Calculated properties

We ran r2SCAN on KBa3Cu8S8 (Pm) and found that its bulk modulus K is 57 GPa. When the (0 0 1) surface plane of Cs2Pd3S4 (Fmmm) (slab: large) is calculated with RPBE (remark: relaxed again to a c axis 13% longer than its try's), the ΔE_ads(OH) at the RPBE level is 1.87 eV, the ΔE_ads(OOH) at the RPBE level is 4.40 eV and the difference in adsorption energies ΔΔE_ads(OH − OOH) at the RPBE level is -2.53 eV. We ran r2SCAN on Sc3InO6 (Pcca) and found that its mean atomic volume is 12 Å³ per atom. We ran band alignment in G0W0 (on r2SCAN's bands) on the (001) surface of Y3O3(OH)Se (C2) and found that its G0W0 ionization potential of the most stable surface is 3.42 eV and its electron affinity χ at the G_0W_0 level is -0.53 eV. When Zr3SiB5 (P-3m1) is calculated with r2SCAN, the magnetization M is 0.0 μB/atom. When Na2Ti5O11 (C2/m) is calculated with PBEsol, the modulus of rigidity (G) is 65 GPa and the Young's modulus (Y) is 171 GPa. We ran r2SCAN+rVV10 on CsBiO2 (Pbcm) and found that its mean atomic volume is 24 Å³ per atom. We ran r2SCAN+U+rVV10 on CuPdSi2O6 (Pmna) and found that its calculated E_gap is 1.6 eV. We ran r2SCAN on Ca6In2O (Fm-3m) (remark: the magnetic order is undecided) and found that its magnetization M is 0.2 μB/atom. We ran r2SCAN on ZnAl (R-3m) and found that its mean atomic volume is 15 Å³ per atom. When TlIn4Al6IrO18 (P-31m) is calculated with r2SCANh, the magnetization M is 0.0 μB/atom. We ran r2SCAN on Li2Zr6Ta3C6O6 (C2/m) and found that its mean atomic volume is 12 Å³ per atom. When CdGaAlSiP4 (I-4) is calculated with r2SCAN, the mass density is 3.60 g cm⁻³, the E_compound − E_competing phases is 40 meV atom⁻¹ and the cohesion energy is 3.64 eV atom⁻¹. When sodium tetrasilicate (P-1) is calculated with r2SCAN+rVV10 (remark: with most of the surface rearranged), the crystal elongation from the Wulff construction is 1.23, the equilibrium morphology flatness is 1.95, the fractional area of the dominant set of symmetry-equivalent faces on the Wulff polyhedron is 28 %, the weighted surface energy γ̄ (Wulff shape) is 0.79 J/m^2, the formation energy E_f of 5 nm NPs is -2.735 eV atom⁻¹ and the equilibrium morphology sphericity is 0.81. We ran r2SCAN on Zr4Os7Ge6 (Im-3m) and found that its modulus of rigidity (G) is 135 GPa and its Young's modulus (Y) is 338 GPa. We ran r2SCANh on orthorhombic lanthanum indate and found that its calculated E_gap is 4.3 eV.